Simulation summary

With ωB97M-V with measured sublimation enthalpies, we obtain for the reaction Mo(CH2CHCH2)4(g) + 2 H2(g) → Mo(s) + 6 C2H4(g) (remark: this method missed its lab check) a change in enthalpy on reaction, ΔH, at 298 K of -0.59 eV.